Calculated properties

DFT (r2SCAN) gives moissanite-6H (SiC) (P63mc before relaxation) (remark: doubtful: it includes the strain energy of another functional's geometry) an energy relative to the R3m structure of -0.37 meV/atom.